First-principles data

With r2SCAN+rVV10, we obtain for glassy Sn0.51Si0.26Zn0.12Ga0.11O1.82 (remark: a learned potential made the glass) a density (d) of 5.195 g/cm^3, a Young's modulus of elasticity of 110 GPa, a mean coordination of the cations of 5.04, a mean bond distance of 1.949 Å and a formation energy per atom of -2.05 eV per atom.
Calculations on amorphous In72Zn28 oxide with r2SCAN+rVV10 (remark: a learned potential made the glass) yield a density (d) of 6.615 g/cm^3, a Young's modulus of elasticity of 101 GPa, a mean coordination of the cations of 5.22, a mean bond distance of 2.119 Å and a formation energy per atom of -1.72 eV per atom.
With r2SCAN with HSE06's shift, we obtain for glassy Ge0.46Te0.41Se0.13 (remark: a learned potential made the glass; this method failed a lab check: Tauc gap, between like materials) a calculated Tauc bandgap Eg of 0.454 eV.
With r2SCAN+rVV10, we obtain for glassy Se0.51Te0.24Ge0.15Sb0.1 (remark: a learned potential made the glass) a density (d) of 4.836 g/cm^3, a Young's modulus of elasticity of 17.1 GPa, a mean coordination of 2.45, a mean bond distance of 2.535 Å and a formation energy per atom of -0.101 eV per atom.
With r²SCAN, we obtain for glassy silicon aluminum boron oxynitride (Al/(Si+Al+B) = 0.33, B/(Si+Al+B) = 0.21, N/(N+O) = 0.45) (remark: a learned potential made the glass) a dielectric constant κ (static) of 6.81.
With r²SCAN, we obtain for glassy Hf0.5Zr0.42Ge0.08Ox (remark: a learned potential made the glass) a dielectric constant κ (static) of 20.2.
With r2SCAN+rVV10, we obtain for glassy boron silicon oxynitride (Si/(B+Si) = 0.41, N/(N+O) = 0.11) (remark: a learned potential made the glass) a density (d) of 2.071 g/cm^3, a Young's modulus of elasticity of 48.4 GPa, a mean coordination of the cations of 3.38, a mean bond distance of 1.504 Å and a formation energy per atom of -2.48 eV per atom.
With r2SCAN with HSE06's shift, we obtain for glassy Te0.62S0.22Si0.16 (remark: a learned potential made the glass; this method failed a lab check: Tauc gap, between like materials) a calculated Tauc bandgap Eg of 0.730 eV.
Calculations on amorphous Hf27Zr27La22Te24 oxide with r2SCAN with HSE06's shift (remark: a learned potential made the glass) yield a calculated Tauc bandgap Eg of 4.23 eV and a n at 633 nm of 2.086.
Calculations on glassy Se-Ge (20 at.% Ge, balance Se) with HSE06 (remark: a learned potential made the glass) yield a calculated Eg (without band tails) of 2.41 eV.
With r²SCAN, we obtain for melt-quenched amorphous Mo0.58Cu0.23Zr0.19 (remark: a learned potential made the glass) a density (d) of 8.897 g/cm^3, a mean coordination of 12.5, a mean bond distance of 2.871 Å and a formation energy per atom of 0.222 eV per atom.
With r²SCAN, we obtain for amorphous Si89Al11 oxynitride with 9% N (remark: a learned potential made the glass) a dielectric constant κ (static) of 4.43.